Computed values

With optB88-vdW//rev-vdW-DF2, we obtain for the elementary step (CH3)2NNH2* → CH3N(CH2)NH2* + H* over Ru(0001) in the presence of 1.3 adsorbed PhEt molecules per nm² (1.59 nm² cell, PhEt: ethylbenzene) (remark: the same calculation in rev-vdW-DF2 missed its lab check on clean surfaces' barriers) an activation barrier from the adsorbed reactant of 0.82 eV. Calculations on the reaction Mg(C5H5)2(g) → MgC5H5* + C5H5* (dissociative adsorption; MgC5H5 goes to the Ga atom and C5H5 to the As atom) at two top atoms that face each other across a trough (bare Ga and bare As) on clean GaAs(110) (1.35 nm² cell) with r2SCAN+rVV10 yield a length of the new Mg-Ga bond in the product of 2.65 Å and a length of the new C-As bond in the product of 2.01 Å. With HSE06 on r2SCAN geometries, we obtain for a Zn atom (bonded to 4 O; 3.78 Å from the defect) at an O vacancy holding one H (charge -1; as H on metal; the missing O was bonded to 1 Ga and 2 Zn; nearest metals Zn at 1.5 Å, Ga at 1.6 Å, Zn at 1.9 Å, Ga at 3.2 Å and Zn at 3.2 Å) in amorphous Ga-Zn oxide (Ga:Zn = 1:2) (remark: such values missed their lab check; a learned potential made the glass; metals trap two of the electrons, and in HSE06 such forms are almost never as stable as charge +1) a quadrupole coupling C_Q of ⁶⁷Zn of 20.0 MHz. With DFT-LDA, we obtain for Ce-doped monoclinic HfO<sub>2</sub> (P21/c) with 6.25% of cation sites substituted (clamped to the polar phase's (001) plane at +1% biaxial strain, in its own lowest orientation, one quasi-random Hf30Ce2O64 cell) (remark: not checked against measurements) an energy relative to the polar Pca21 film of -33.3 meV per formula unit. Calculations on a Ga atom (bonded to 4 O; 3.65 Å from the defect) at an O vacancy (charge 0; the missing O was bonded to 3 Ga; nearest metals Ga at 1.4 Å, Ga at 1.7 Å, Ga at 2.3 Å, Ga at 3.3 Å and Ga at 3.4 Å) in amorphous Ga2O3 with r2SCAN meta-GGA (remark: not checked against measurements; a learned potential made the glass; includes a lasting rearrangement of the glass; with the core hole its sign may differ) yield an initial-state Ga 1s binding-energy shift (relative to its element's mean in the defect-free film) of -0.01 eV and an initial-state Ga 1s binding-energy shift (relative to the same atom without the defect) of -0.39 eV. With optB88-vdW//rev-vdW-DF2, we obtain for the reaction Al(N(CH3)2)* → Al* + N(CH3)2* on Al/Rh-terminated RhAl(110) precovered with 4.0 Cl per nm² (1.01 nm² cell) (remark: the same calculation in rev-vdW-DF2 missed its lab check on clean surfaces' barriers; the barrier may be too high, as the path starts above the reactants' lowest state; the layer rearranges into a higher form than its reference, and a lower one may exist) an activation barrier from the adsorbed reactant of 1.61 eV and an energy of the transition state less that on the clean surface, both relative to the gas of 0.39 eV. Calculations on a Zn atom (neighbours O at 1.87, 1.93 and 1.96 Å; nearest metal Zn at 2.72 Å; 2.69 Å from the defect) at an O vacancy (charge +2; the missing O was bonded to 4 Zn; nearest metals Zn at 2.1 Å, Zn at 2.6 Å, Zn at 2.7 Å, Zn at 2.8 Å and Zn at 3.4 Å) in amorphous Ga-Zn oxide (Ga:Zn = 1:5) with LAK on r2SCAN geometries (remark: such values missed their lab check; a learned potential made the glass) yield a quadrupole coupling C_Q of ⁶⁷Zn of 50.4 MHz and a field-gradient asymmetry η of 0.51. With r2SCAN meta-GGA, we obtain for a palladium atom occupying a titanium lattice site in antiferrodistortive O<sub>3</sub>SrTi (net spin 1 μB at charge -1 and 2 μB at charge -2) (remark: depends on the cell's size; may include a distortion of the host itself; from an extrapolated curve; such barriers missed their lab check, and real ones can be far lower) a Marcus capture barrier (electron capture at charge -1) of 0.06 eV, a classical capture barrier from the configuration-coordinate curves (hole capture at charge -2) of 0.21 eV and a Marcus capture barrier (hole capture at charge -2) of 0.16 eV. With a mean-field microkinetic model on RPBE//rev-vdW-DF2 (worse than guessing on published processes), we obtain for thermal ALD of Ir on Ir(111) from Ir(CH2CHCH2)(CO)3, then (CH3)2NNH2 (doses: 10 Pa for 2 s then 100 Pa for 10 s, with 5 s purges) (remark: this model missed its lab check; the model has no sink for the precursor's carbon, so any that stays limits growth; no growth of Ir, with solid C favoured; that may be false, as this functional puts deposition too far uphill) a net Ir growth per cycle (100 °C) of 0.00 atoms/nm². With rev-vdW-DF2, we obtain for the band of the torsion of OH bonded to Hf (mixed with the motion of the slab's own bonds; one mode per cell) at the reacting site after the step O-Hf(C5H5)2Cl* + H2O → O-Hf(C5H5)2(OH)* + HCl (earlier: HfCp2Cl2 binds at O-H and loses Cl as HCl) on α-cristobalite SiO<sub>2</sub>(101) with a single-silanol density of 4.9 nm⁻² (1.6 nm² cell) (remark: such values missed their lab check in r2SCAN+rVV10; the product may have lower forms; less sure, as it couples to atoms that were held) a harmonic wavenumber of 569 cm-1. Calculations on the dissociation of adsorbed H<sub>2</sub>O into adsorbed OH and H on Rh(111) at an EtCp precoverage of 1.9 nm⁻² (1.57 nm² cell) with harmonic transition-state theory on rev-vdW-DF2 (remark: this method missed its lab check on clean surfaces' barriers) yield a log10 of the forward rate constant in s⁻¹ (200 °C) of 5.1, a log10 of the forward rate constant in s⁻¹ (300 °C) of 6.2, a log10 of the forward rate constant in s⁻¹ (400 °C) of 7.0, a log10 of the backward rate constant in s⁻¹ (300 °C, per site at unit coverages) of 6.6 and a log10 of the reaction probability per collision from the gas (300 °C, if the layer doesn't block it) of -4.4. With r2SCAN+rVV10, we obtain for Hf<sub>0.5</sub>Zr<sub>0.5</sub>O<sub>2</sub> + 12.5 at.% Sc (cation basis), orthorhombic Pbca, antipolar, with 3.12% of O sites empty to balance the dopant charge (clamped to the polar phase's (111) plane at +2% biaxial strain, in its own lowest orientation, one quasi-random Hf14Zr14Sc4O62 cell) a mean Bader charge of Sc of 2.13 e, a mean Bader charge of Hf of 2.72 e, a mean Bader charge of Zr of 2.69 e and a mean Bader charge of O of -1.36 e.